- TaSnSe4 (P-6m2): PBE+D3(BJ) heat of formation -0.42 eV atom⁻¹
- WTi₃Si₄ (Pm): r2SCAN heat of formation -0.59 eV atom⁻¹
- ZrSn2S3Se3 (Cm): LDA (remark: doubtful: it includes the strain energy of another functional's geometry) heat of formation -0.73 eV atom⁻¹
- Hg₂ZnSTe₂ (Imm2): SevenNet-0 (machine-learned potential) heat of formation -0.28 eV atom⁻¹
- Na₂CrP₂O₈ (Pba2): PBE+U heat of formation -2.45 eV atom⁻¹
- CuSi2 (I4/mcm): PET-OMat-S (machine-learned potential) heat of formation 0.25 eV atom⁻¹
- Re3Co3Pt2 (Amm2): PET-OMat-S (machine-learned potential) heat of formation -0.04 eV atom⁻¹
- CdPtSe₂ (P3̄m1): SevenNet-0 (machine-learned potential) heat of formation -0.20 eV atom⁻¹
- AlBN₂ (Pmm2): r2SCAN (remark: doubtful: it includes the strain energy of another functional's geometry) heat of formation -0.93 eV atom⁻¹
- antiperovskite MgCCo₃, spins ferromagnetic: r2SCAN (remark: doubtful: it includes the strain energy of another functional's geometry) heat of formation 0.04 eV atom⁻¹
- AlNO₄ (P3₁21): MACE-MPA-0 (machine-learned potential) heat of formation -1.11 eV atom⁻¹
- BAl₃As₄ (Amm2): PBEsol heat of formation -0.18 eV atom⁻¹
- LiLaMn₂F₈ (I422): PBE+U heat of formation -3.44 eV atom⁻¹
- W₃MoGeSi₇ (I4mm): r2SCAN (remark: doubtful: it includes the strain energy of another functional's geometry) heat of formation -0.28 eV atom⁻¹
- SnGe₃S₄ (Pm): r2SCAN+rVV10 (remark: doubtful: it includes the strain energy of another functional's geometry) heat of formation -0.37 eV atom⁻¹
- PbTiO₂S (P4/mmm): PBE heat of formation -1.72 eV atom⁻¹
- LuNiB₄ (Pbam): PBE heat of formation -0.57 eV atom⁻¹
- Ga4Sb3Bi (Pmm2): PBEsol heat of formation -0.07 eV atom⁻¹
- ZrTi₃Si₄ (Pm): PBE (remark: doubtful: it includes the strain energy of another functional's geometry) heat of formation -0.79 eV atom⁻¹
- Ag₂CoInF₇ (Imma): PBE+U heat of formation -2.13 eV atom⁻¹
- HfSi₂ (Fm3̄m): LDA heat of formation 0.20 eV atom⁻¹
- TiNiCuLi (P4mm): PBE heat of formation -0.12 eV atom⁻¹
- HfMoN₂ (P6̄m2): PBE heat of formation -0.92 eV atom⁻¹
- LaOBiS₂ (P4/nmm): PBE+D3(BJ) heat of formation -1.89 eV atom⁻¹